Simulation summary

HfO2 (hafnium oxide) [Pca2_1, #29], Sc on the Hf site paired with Zr on the Hf site (Sc_Hf–Zr_Hf), charge 0, spin 1/2, about C1 symmetry, nucleus: O with 3 Hf at 2.02 to 2.21 Å, 2.59 Å from the atom with the most spin by HSE06 (remark: the electron may be partly the host's own) => smallest-magnitude principal value of the ¹⁷O hyperfine tensor 0.43 MHz, ¹⁷O HFC principal value Aii (second largest in magnitude) 0.67 MHz, principal component of A(¹⁷O) with the largest absolute value -39.7 MHz, core-polarisation term of the isotropic ¹⁷O HFCC 11.2 MHz